Calculated properties

Calculations on an O vacancy with 2 N in place of 2 O beside it near the interface of amorphous Al2O3 on amorphous InGaZnO4 (1.5 Å into the amorphous InGaZnO4 from interface 1) with HSE (remark: one site in one model; a nearby site is lower; a lower state of another sort isn't counted; a lower structure may be missing; not checked against measurements) yield an energy of the passivating reaction with atom exchange against N2 and O2 molecules (negative when exothermic), Fermi level mid-gap in amorphous InGaZnO4 of 7.53 eV.